r2SCAN+rVV10 run on amorphous Si51H49 at 1.720 g/cm³ (remark: a learned potential made the glass) finished: Young's modulus = 42.1 GPa, mean coordination = 3.99, mean bond length = 2.338 Å, formation energy = 0.142 eV/atom, pressure = 1.2 GPa